First-principles data

compound, experiment, theory, remark, result
Ru/AlSb(110), -, r2SCAN with HSE06 band edges, this method failed a lab check: a barrier's change between two contacts on one III–V crystal; this method failed a lab check: a barrier's change between two nitrides or other such compounds on Si or Ge, n-SBH 0.629 eV; p-SBH 0.942 eV
"cubic Cu(111)/rhombohedral RhF₃(0001) interface, lattice match 3", -, r2SCAN+rVV10 with HSE06 band edges, this method failed a lab check: a barrier's change between two metals on one substrate, n-SBH 1.59 eV; p-SBH 1.61 eV
"Im-3m Mo(100) on Fm-3m CsH(100), fit 3", -, r2SCAN+rVV10 with HSE06 band edges, this method failed a lab check: a barrier's change between two metals on one substrate, n-SBH 0.214 eV; p-SBH 3.01 eV
cubic Al(111)/hexagonal CdSe(112̄0) interface, "Al on CdSe: Schottky barrier for electrons 0.98 eV (evaporated film, capacitance measurements)", r2SCAN+rVV10 with HSE06 band edges, this method failed a lab check: a barrier's change between two metals on one substrate, n-SBH -0.103 eV; p-SBH 1.56 eV
TaN(101̄0) (P6̄m2)/cubic SrTe(100) interface, -, r2SCAN+rVV10 with HSE06 band edges, this method failed a lab check: a barrier's change between two metals on one substrate, n-SBH 1.97 eV; p-SBH 0.230 eV
PtSi/SiGe(100), -, r2SCAN with HSE06 band edges, -, n-SBH 0.909 eV; p-SBH 0.126 eV
cubic SrTl(111)/cubic BaF₂(111) interface, -, r2SCAN+rVV10 with HSE06 band edges, this method failed a lab check: a barrier's change between two metals on one substrate, n-SBH 2.54 eV; p-SBH 6.29 eV
Pt(111) in contact with HfO₂(210) (polar orthorhombic hafnia type), "Pt on HfO2: Schottky barrier for electrons 3.3 eV (film, from band gap minus valence band offset, XPS)", r2SCAN+rVV10 with HSE06 band edges, -, n-SBH 3.47 eV
cubic Au(110)/cubic Gd₂Ti₂O₇(110) interface, -, r2SCAN+rVV10 with HSE06 band edges, this method failed a lab check: a barrier's change between two metals on one substrate; 4f levels left out, n-SBH 1.49 eV; p-SBH 3.00 eV
Pd₂Si/AlP(110), -, r2SCAN with HSE06 band edges, this method failed a lab check: a barrier's change between two contacts on one III–V crystal; this method failed a lab check: a barrier's change between two nitrides or other such compounds on Si or Ge, n-SBH 0.895 eV; p-SBH 1.36 eV
cubic Au(111)/cubic HoN(100) interface, -, r2SCAN+rVV10 with HSE06 band edges, this method failed a lab check: a barrier's change between two metals on one substrate; 4f levels left out, n-SBH 0.0790 eV; p-SBH 0.750 eV
Pt(111) in contact with orthorhombic perovskite-structured LaGaO₃(010), -, r2SCAN+rVV10 with HSE06 band edges, -, n-SBH 3.26 eV
cubic Au(111)/monoclinic La₂SiO₅(100) interface, -, r2SCAN+rVV10 with HSE06 band edges, this method failed a lab check: a barrier's change between two metals on one substrate, n-SBH 3.70 eV; p-SBH 2.54 eV
Ti₅Si₃/Ge(110), -, r2SCAN with HSE06 band edges, -, n-SBH 0.628 eV; p-SBH 0.0246 eV
hexagonal Re(0001)/rhombohedral KNdTe₂(0001) interface, -, r2SCAN+rVV10 with HSE06 band edges, this method failed a lab check: a barrier's change between two metals on one substrate; 4f levels left out, n-SBH 1.77 eV; p-SBH -0.185 eV
monolayer WSe2 on WSi2(110), -, r2SCAN+rVV10 with HSE06 band edges, "this method failed a lab check: a barrier's change between two contacts, against spectra", n-SBH 0.636 eV; p-SBH 1.11 eV
cubic Cu(110)/orthorhombic Zn₂SnO₄(100) [spinel (110)] interface, -, r2SCAN+rVV10 with HSE06 band edges, this method failed a lab check: a barrier's change between two metals on one substrate, n-SBH 0.224 eV; p-SBH 2.59 eV
1L InSe in contact with TiC(100), -, r2SCAN+rVV10 with HSE06 band edges, "this method failed a lab check: a barrier's change between two contacts, against spectra", n-SBH 0.510 eV; p-SBH 1.90 eV
Pnma NiSi(011) on P-4m2 HgCdTe2(001) [zincblende (100)], -, r2SCAN+rVV10 with HSE06 band edges, this method failed a lab check: a barrier's change between two metals on one substrate, n-SBH -0.277 eV; p-SBH 0.709 eV
"orthorhombic Cu₂SnTe₃(101)/tetragonal HfO₂(101) interface, lattice match 2", -, r2SCAN+rVV10 with HSE06 band edges, this method failed a lab check: a barrier's change between two metals on one substrate, n-SBH 2.28 eV; p-SBH 4.02 eV
W(110) in contact with orthorhombic perovskite-structured LaScO₃(100), -, r2SCAN+rVV10 with HSE06 band edges, -, n-SBH 1.58 eV
Zn(0001) in contact with wurtzite-structured ZnO(101̄0), -, r2SCAN+rVV10 with HSE06 band edges, -, n-SBH 0.0291 eV
tetragonal CuAl₂(101)/cubic RbF(100) interface, -, r2SCAN+rVV10 with HSE06 band edges, this method failed a lab check: a barrier's change between two metals on one substrate, n-SBH 1.40 eV; p-SBH 6.34 eV
"cubic Ag(110)/cubic GaSb(110) interface, lattice match 4", "Ag on GaSb: Schottky barrier for electrons 0.45 eV (300 K, n-type; average where reported values spread)", r2SCAN+rVV10 with HSE06 band edges, this method failed a lab check: a barrier's change between two metals on one substrate, n-SBH 0.534 eV; p-SBH 0.0804 eV
orthorhombic AuSn₄(110)/cubic BeTe(110) interface, -, r2SCAN+rVV10 with HSE06 band edges, this method failed a lab check: a barrier's change between two metals on one substrate, n-SBH 1.53 eV; p-SBH 0.857 eV
hexagonal MoP(101̄0)/orthorhombic Cu₂CdSiS₄(110) interface, -, r2SCAN+rVV10 with HSE06 band edges, this method failed a lab check: a barrier's change between two metals on one substrate, n-SBH 1.30 eV; p-SBH 1.05 eV
Im-3m Nb(110) on P21/c CaTiSiO5(100), -, r2SCAN+rVV10 with HSE06 band edges, this method failed a lab check: a barrier's change between two metals on one substrate, n-SBH 0.387 eV; p-SBH 4.35 eV
Cr(110) on La2SiO5(100) (X1 oxyorthosilicate structure), -, r2SCAN+rVV10 with HSE06 band edges, -, n-SBH 2.07 eV
orthorhombic V₃B₄(001)/tetragonal AlInP₂(100) [zincblende (110)] interface, -, r2SCAN+rVV10 with HSE06 band edges, this method failed a lab check: a barrier's change between two metals on one substrate, n-SBH 1.01 eV; p-SBH 1.18 eV
orthorhombic Nb₂B₃(010)/tetragonal MnF₂(100) interface, -, r2SCAN+rVV10 with HSE06 band edges, this method failed a lab check: a barrier's change between two metals on one substrate, n-SBH 2.32 eV; p-SBH 2.50 eV
cubic Al(110)/orthorhombic CaB₂O₄(001) interface, -, r2SCAN+rVV10 with HSE06 band edges, this method failed a lab check: a barrier's change between two metals on one substrate, n-SBH 2.19 eV; p-SBH 5.03 eV
cubic Ag(100)/tetragonal Zn₃P₂(001) interface, -, r2SCAN+rVV10 with HSE06 band edges, this method failed a lab check: a barrier's change between two metals on one substrate, n-SBH 0.555 eV; p-SBH 0.616 eV